{"compound": "freestanding Hf0.5Zr0.5O2 membrane with (100) faces and 6 cation layers, derived from the polar oIII polymorph (Pca2_1)", "system": "P ∥ c, Hf/Zr ordered in alternate planes, both faces terminated by 1 × (2 N for 3 O) per 26 Å² cell", "method": "r2SCAN on r2SCAN+rVV10 geometries", "remark": "not checked against measurements; the bare film is only metastable", "energy change from the bare film (per 3 O replaced by 2 N, taking up NH3 and giving off H2O, negative if favorable) [eV]": 5.375}
{"compound": "freestanding HfO2 membrane with (111) faces and 5 cation layers, derived from the polar oIII polymorph (Pca2_1)", "system": "polar axis: c, positive face: 1 × (O → N) per cell, negative face: 1 × (O → F) per cell, cell area: 45 Å²", "method": "r2SCAN+rVV10", "remark": "not checked against measurements", "energy change from the bare film (per pair of charges put on the faces, taking up HF and NH3 and giving off H2O, negative if favorable) [eV]": -0.057, "vacuum level at the polarization's positive face minus that at its negative face [eV]": -0.30, "change in ionisation energy from the bare film (from the bulk band edge, mean of both faces) [eV]": -0.29}